First-principles data

PBE0-D3(BJ) on r²SCAN+rVV10 geometries run on a-La₂Si₂O₇, reaction La-O + HF → La-F + H-O of one molecule with one La-O bond, at one 2.36 Å bond picked for a low transition state and for a low product, with the attacked La bonded to 7 O, and the leaving O to 3 La at angles of 109° and 110° to the bond (remark: a learned potential made the glass; the molecule falls apart with no barrier; the attacked bond doesn't fully break) finished: theoretical Γ-point electronic gap of the cell in the reaction's final state = 6.84 eV
r²SCAN+rVV10 run on fluorosilicate glass (SiOF) with 7% F (modelled as Si36F8O68), reaction Si-F + H2O → Si-OH + HF of one molecule with one Si-F bond, at one 1.58 Å bond picked for a low product, with the attacked Si bonded to 1 F and 3 O, and the leaving F to 1 Si (remark: the glass is a bond-switching model) finished: theoretical supercell bandgap at the Γ point prior to insertion of the molecule = 6.45 eV, theoretical reactant-state energy gap of the cell at the Gamma point (molecule alongside) = 5.47 eV, theoretical band gap E_g at Γ for the transition structure = 6.36 eV, theoretical Γ-point electronic gap of the cell in the reaction's final state = 6.26 eV
PBE0-D3(BJ) on r²SCAN+rVV10 geometries run on a-SiO₂, reaction Si-O + H2S → Si-SH + H-O of one molecule with one Si-O bond, at one 1.61 Å bond picked as typical, with the attacked Si bonded to 4 O, and the leaving O to 2 Si at an angle of 158° to the bond (remark: a learned potential made the glass) finished: theoretical supercell bandgap at the Γ point prior to insertion of the molecule = 8.24 eV, theoretical reactant-state energy gap of the cell at the Gamma point (molecule alongside) = 6.13 eV, theoretical band gap E_g at Γ for the transition structure = 6.14 eV, theoretical Γ-point electronic gap of the cell in the reaction's final state = 6.73 eV
PBE0-D3(BJ) on r²SCAN+rVV10 geometries run on hydrogenated amorphous SiCN with 39 atomic percent hydrogen (simulated as Si₃₆N₂₂C₂₈H₅₄), reaction Si-C + HCl → Si-Cl + H-C of one molecule with one Si-C bond, at one 1.91 Å bond picked as typical, with the attacked Si bonded to 1 N and 3 C, and the leaving C to 4 Si at angles of 99°, 102° and 108° to the bond (remark: the glass is a bond-switching model) finished: theoretical supercell bandgap at the Γ point prior to insertion of the molecule = 5.46 eV
PBE0-D3(BJ) on r²SCAN+rVV10 geometries run on a-Al₂O₃, reaction Al-O + NH3 → Al-NH2 + H-O of one molecule with one Al-O bond, at one 1.91 Å bond picked as typical, with the attacked Al bonded to 5 O, and the leaving O to 4 Al at angles of 91°, 92° and 156° to the bond (remark: a learned potential made the glass; the starting state may be no true minimum) finished: theoretical reactant-state energy gap of the cell at the Gamma point (molecule alongside) = 6.44 eV
r²SCAN+rVV10 run on amorphous SiBCN network in which 8% of the atoms are hydrogen (simulation cell Si₂₈B₂₄N₅₄C₈H₁₀), reaction Si-C + H2O → Si-OH + H-C of one molecule with one Si-C bond, at one 1.97 Å bond picked for a low product, with the attacked Si bonded to 3 N and 1 C, and the leaving C to 4 Si at angles of 94°, 115° and 116° to the bond (remark: the glass is a bond-switching model; this glass's gap and easiest reactions may be those of defects) finished: theoretical supercell bandgap at the Γ point prior to insertion of the molecule = 2.25 eV
PBE0-D3(BJ) on r²SCAN+rVV10 geometries run on hydrogenated amorphous silicon carbonitride (SiCN:H) with 21% H (modelled as Si46N32C26H28), reaction Si-C + NH3 → Si-NH2 + H-C of one molecule with one Si-C bond, at one 1.91 Å bond picked as typical, with the attacked Si bonded to 2 N and 2 C, and the leaving C to 4 Si at angles of 98°, 118° and 137° to the bond (remark: the glass is a bond-switching model; this glass's gap and easiest reactions may be those of defects) finished: theoretical supercell bandgap at the Γ point prior to insertion of the molecule = 3.19 eV, theoretical reactant-state energy gap of the cell at the Gamma point (molecule alongside) = 3.20 eV, theoretical band gap E_g at Γ for the transition structure = 3.05 eV, theoretical Γ-point electronic gap of the cell in the reaction's final state = 3.38 eV
r²SCAN+rVV10 run on hydrogenated amorphous silicon carbide (a-SiC:H, 42 at.% H, Si₄₀C₄₄H₆₀ cell), reaction Si-CH3 + HF → Si-F + CH4 of one molecule with one Si-CH3 bond, at one 1.88 Å bond picked as typical, with the attacked Si bonded to 1 H and 3 C, and the leaving C to 3 H and 1 Si at angles of 109°, 111° and 115° to the bond (remark: the glass is a bond-switching model) finished: theoretical supercell bandgap at the Γ point prior to insertion of the molecule = 3.07 eV, theoretical reactant-state energy gap of the cell at the Gamma point (molecule alongside) = 3.12 eV, theoretical band gap E_g at Γ for the transition structure = 2.74 eV, theoretical Γ-point electronic gap of the cell in the reaction's final state = 3.06 eV
PBE0-D3(BJ) on r²SCAN+rVV10 geometries run on amorphous organosilicate dielectric (SiCOH) with a CH₂ bridge fraction of 0.25 (model composition Si₃₂C₁₆O₄₈H₃₂), reaction Si-O + H2O → Si-OH + H-O of one molecule with one Si-O bond, at one 1.63 Å bond picked for a low transition state, with the attacked Si bonded to 3 O and 1 C, and the leaving O to 2 Si at an angle of 138° to the bond (remark: the glass is a bond-switching model) finished: theoretical supercell bandgap at the Γ point prior to insertion of the molecule = 7.13 eV, theoretical reactant-state energy gap of the cell at the Gamma point (molecule alongside) = 7.12 eV, theoretical Γ-point electronic gap of the cell in the reaction's final state = 7.09 eV
PBE0-D3(BJ) on r²SCAN+rVV10 geometries run on a-Zr₂Al₂O₇, reaction Al-O + HF → Al-F + H-O of one molecule with one Al-O bond, at one 1.74 Å bond picked for a low transition state, with the attacked Al bonded to 4 O, and the leaving O to 2 Al and 1 Zr at angles of 115° and 129° to the bond (remark: a learned potential made the glass; the molecule splits at another bond first; the attacked bond doesn't fully break) finished: theoretical Γ-point electronic gap of the cell in the reaction's final state = 5.78 eV
PBE0-D3(BJ) on r²SCAN+rVV10 geometries run on borophosphosilicate glass with a 3:2:14 molar ratio of boron to phosphorus to silicon (model composition Si₂₈B₆P₄O₇₅), reaction Si-O + HF → Si-F + H-O of one molecule with one Si-O bond, at one 1.63 Å bond picked for a low transition state, with the attacked Si bonded to 4 O, and the leaving O to 2 Si at an angle of 126° to the bond (remark: the glass is a bond-switching model; the highest of 2 saddles) finished: theoretical band gap E_g at Γ for the transition structure = 7.83 eV
PBE0-D3(BJ) on r²SCAN+rVV10 geometries run on silicon-rich hydrogenated amorphous silicon nitride (SiN:H) with 13% H (modelled as Si52N56H16), reaction Si-N + HF → Si-F + H-N of one molecule with one Si-N bond, at one 1.79 Å bond picked for a low product, with the attacked Si bonded to 3 N and 1 Si, and the leaving N to 3 Si at angles of 111° and 128° to the bond (remark: the glass is a bond-switching model; the highest of 2 saddles) finished: theoretical band gap E_g at Γ for the transition structure = 4.11 eV
PBE0-D3(BJ) on r²SCAN+rVV10 geometries run on hydrogenated amorphous silicon nitride (SiN:H) with 20% H (modelled as Si44N62H26), reaction Si-N + H2S → Si-SH + H-N of one molecule with one Si-N bond, at one 1.77 Å bond picked as typical, with the attacked Si bonded to 1 H and 3 N, and the leaving N to 3 Si at angles of 106° and 126° to the bond (remark: the glass is a bond-switching model; the highest of 2 saddles; a higher saddle may lie on the way) finished: theoretical band gap E_g at Γ for the transition structure = 5.21 eV
PBE0-D3(BJ) on r²SCAN+rVV10 geometries run on amorphous SiOCN network in which 11% of the atoms are hydrogen (simulation cell Si₄₀O₄₀N₁₈C₁₀H₁₄), reaction Si-O + NH3 → Si-NH2 + H-O of one molecule with one Si-O bond, at one 1.62 Å bond picked as typical, with the attacked Si bonded to 3 O and 1 N, and the leaving O to 2 Si at an angle of 120° to the bond (remark: the glass is a bond-switching model; the attacked bond doesn't fully break) finished: theoretical band gap E_g at Γ for the transition structure = 6.22 eV, theoretical Γ-point electronic gap of the cell in the reaction's final state = 6.42 eV
r²SCAN+rVV10 run on hydrogenated a-C containing 36 atom % H (C₉₆H₅₄ supercell), reaction C=C + HF → C(F)-CH of one molecule with one C=C bond, at one 1.32 Å bond picked as typical, with the attacked C bonded to 3 C, and the double bond's other C to 3 C at angles of 116° and 126° to the bond (remark: the glass is a bond-switching model) finished: theoretical supercell bandgap at the Γ point prior to insertion of the molecule = 2.04 eV, theoretical reactant-state energy gap of the cell at the Gamma point (molecule alongside) = 1.96 eV, theoretical band gap E_g at Γ for the transition structure = 1.13 eV, theoretical Γ-point electronic gap of the cell in the reaction's final state = 1.95 eV
PBE0-D3(BJ) on r²SCAN+rVV10 geometries run on amorphous Hf2Si2O5N2, reaction Hf-N + H2O → Hf-OH + H-N of one molecule with one Hf-N bond, at one 2.17 Å bond picked as typical, with the attacked Hf bonded to 3 N and 5 O, and the leaving N to 1 Si and 3 Hf at angles of 90°, 109° and 125° to the bond (remark: a learned potential made the glass) finished: theoretical supercell bandgap at the Γ point prior to insertion of the molecule = 4.96 eV, theoretical reactant-state energy gap of the cell at the Gamma point (molecule alongside) = 4.99 eV